DFT results

r²SCAN+rVV10 gives the reaction Zr* + F* + Hhfac(g) → Zr(hfac)* + HF(g) at a top Zr atom (originally bonded to already come out onto the surface, 6.4 Å from its site, and has 6 F) on fluorinated m-ZrO2(-111), F areal density 18.0 × 10¹⁴ cm⁻² (restructured surface, 1.33 nm² supercell) (remark: not checked against measurements; the surface has many rebuilt forms, and lower ones may exist; the surface is metastable, as it has a lower form) a reaction energy of the ligand's uptake of -0.58 eV.

r²SCAN+rVV10 predicts that the reaction Hf(CH3COO)3* + CH3COOH(g) → Hf(CH3COO)4* + H* (on O) at a top Hf atom (originally bonded to 5 O) on amorphous HfO2 with an unpassivated surface (surface area of 1.19 nm² per cell) (remark: not checked against measurements; a state may be metastable; crowded by its periodic images; one patch of a glass that a learned potential made) has a reaction energy of the ligand's uptake of -1.23 eV.

RPBE//r²SCAN+rVV10 predicts that the reaction AlCl* + F* + HCl(g) → AlCl2* + HF(g) at a top Al atom (originally bonded to 3 F and 3 O) on fluorinated α-phase Al2O3(0001) with 10.2 F per square nanometre (restructured surface, 1.37 nm² supercell) (remark: not checked against measurements; a state may be metastable; the starting site has a lower form; the surface has many rebuilt forms, and lower ones may exist) has a reaction energy of the ligand's uptake of 0.47 eV.

r²SCAN+rVV10 predicts that the reaction ZrBr2* + F* + SiBr4(g) → ZrBr3* + SiFBr3(g) at a top Zr atom (originally bonded to 6 F) on (-111) surface of β-ZrF4 (surface area of 1.80 nm² per cell) (remark: not checked against measurements; a state may be metastable) has a reaction energy of the ligand's uptake of -0.06 eV.